First-principles data

| Crystal | Symmetry | Theory | Calculated bandgap [eV] |
|---|---|---|---|
| Al2B2N3As | Pmm2 | r2SCAN+rVV10 | 0.0 |
| CsMgBi | P4/nmm | PBE0 | 1.7 |